Simulation summary

1. Nb2CuSb3 in P-4m2, no. 115, [001] axis strained by +1.5%, remaining dimensions unchanged: PET-MAD-S 1.6 (machine-learned potential) E(ε) − E(0) 2.640 meV/atom, uniaxial stress (+ tensile, − compressive) 2.781 GPa
2. MoSi2-type AlAu2, [110] axis strained by +1.6%, remaining dimensions unchanged: EAM (force field) E(ε) − E(0) 2.351 meV/atom, uniaxial stress (+ tensile, − compressive) 2.652 GPa
3. CdAg2GeSe3Te in Cm, no. 8, +1.6% equibiaxial strain in (010): DFT (PBEsol) E(ε) − E(0) 3.245 meV/atom, mean biaxial stress (tension positive) 1.209 GPa
4. Cs2TlVSe4 in I-42m, -2.25% uniaxial strain along [110], other dimensions held: MACE-MPA-0+D3(BJ) (machine-learned potential) E(ε) − E(0) 1.284 meV/atom, uniaxial stress (+ tensile, − compressive) -0.554 GPa
5. Ga4Ca2Sr in Immm, no. 71, +3.6% equibiaxial strain in (001): PET-OMAD-S (machine-learned potential) E(ε) − E(0) 14.72 meV/atom, mean biaxial stress (tension positive) 2.478 GPa
6. Al2In2N3P in Cm, no. 8, under uniaxial strain of +1.5% in the [001] direction: r2SCAN meta-GGA E(ε) − E(0) 1.771 meV/atom, uniaxial stress (+ tensile, − compressive) 2.478 GPa
7. In7P2As2Sb3 in R3m, no. 160, under uniaxial strain of +1.2% in the [0001] direction: r2SCAN meta-GGA E(ε) − E(0) 1.189 meV/atom, uniaxial stress (+ tensile, − compressive) 1.043 GPa
8. Cs2CaCl2I2 in I4/mmm, +3% uniaxial strain along [100]: r2SCAN+D3(BJ)-ATM+SOC E(ε) − E(0) 3.648 meV/atom, uniaxial stress (+ tensile, − compressive) 0.928 GPa
9. LaCu2InO4 in P-3m1, -3% biaxial strain in the (0001) plane: r2SCAN meta-GGA E(ε) − E(0) 14.53 meV/atom, mean biaxial stress (tension positive) -4.974 GPa
10. chalcopyrite ZnSiP2 in I-42d, +0.5% biaxial strain in the (001) plane: DFT (PBEsol) E(ε) − E(0) 0.315 meV/atom, mean biaxial stress (tension positive) 0.694 GPa
11. sodium yttrium oxide in P63/mmc, no. 194, under uniaxial strain of +2% in the [11-20] direction: r2SCAN+SOC E(ε) − E(0) 3.517 meV/atom, uniaxial stress (+ tensile, − compressive) 3.982 GPa
12. MgCaSe2 in P4/mmm, no. 123, (100) plane strained biaxially by -1.5%, remaining dimensions unchanged: DFT (PBEsol) E(ε) − E(0) 5.432 meV/atom, mean biaxial stress (tension positive) -2.246 GPa